DFT results

Q: What does transition-state theory on r2SCAN+rVV10 give for the reaction O-H* + O-GeCl3* → (O)2GeCl2* + HCl (later ligand exchange; following O-H* + GeCl4 → O-GeCl3* + HCl; the grafted Ge is bonded to one O of the surface) on amorphous SiO2 with 4.1 OH per nm² (1.45 nm² cell) (remark: this method missed its lab check on barriers; a higher saddle may lie on the way; one patch of a glass that a learned potential made)?
A: The log10 of the rate constant of crossing the barrier in s⁻¹ (100 °C) is -2.8, the log10 of the rate constant of crossing the barrier in s⁻¹ (200 °C) is 0.4, the log10 of the rate constant of crossing the barrier in s⁻¹ (300 °C) is 2.4 and the log10 of the rate constant of crossing the barrier in s⁻¹ (400 °C) is 3.9.

Q: What does transition-state theory on RPBE//r2SCAN+rVV10 give for the reaction N-H* + N-ZnEt* → (N)2Zn* + C2H6 (later ligand exchange; following N-H* + ZnEt2 → N-ZnEt* + C2H6; the grafted Zn is bonded to one N and one NH2 of the surface) on β-Si3N4(0001) functionalized with 6.0 NH2 and 6.0 NH per square nanometer (1.50 nm² supercell) (remark: r2SCAN+rVV10 missed its lab check on barriers; a lower path may exist; may be largely strain)?
A: The log10 of the rate constant of crossing the barrier in s⁻¹ (100 °C) is -6.6, the log10 of the rate constant of crossing the barrier in s⁻¹ (200 °C) is -2.4, the log10 of the rate constant of crossing the barrier in s⁻¹ (300 °C) is 0.3 and the log10 of the rate constant of crossing the barrier in s⁻¹ (400 °C) is 2.2.

Task: estimate the transition-state theory on RPBE//r2SCAN+rVV10 result for the reaction Sb(CH3)3(g) → Sb(CH3)2* + CH3* (dissociative adsorption) at the two atoms of one dimer (bare Si and bare Si) on otherwise hydrogen-terminated Si(001)-2×1 surface (2.36 nm² supercell) (remark: r2SCAN+rVV10 missed its lab check on barriers).
Answer: log10 of the rate constant of crossing the barrier in s⁻¹ (from the adsorbed state, 800 °C) 6.5 and log10 of the rate constant of crossing the barrier in s⁻¹ (from the adsorbed state, 1000 °C) 7.5

Q: What does transition-state theory on rev-vdW-DF2//r2SCAN+rVV10 give for the etch step (*Ge)(*Si)Si(OH)2 + H2O(g) + H2O(g) → (*Si)Si(OH)3 + *GeH + H2O(g) (H2O breaking the Si-Ge back bond, with a second H2O as the proton's relay; once the site has reacted with 1 H2O) on dimerized Si0.5Ge0.5(100)-(2×1) with all dimer atoms singly capped by hydrogen (Si with initial-state bonds to O at 1.64 and 1.65 Å, to Si at 2.36 Å and to Ge at 2.40 Å, 2.40 Å bond cleaving, in a 1.22 nm² cell) (remark: r2SCAN+rVV10 missed its lab check on barriers; one random arrangement of the alloy)?
A: The log10 of the rate constant of crossing the barrier in s⁻¹ (from the adsorbed state, 25 °C) is -8.8, the log10 of the rate constant of crossing the barrier in s⁻¹ (from the adsorbed state, 250 °C) is -0.2 and the log10 of the rate constant of crossing the barrier in s⁻¹ (from the adsorbed state, 600 °C) is 4.4.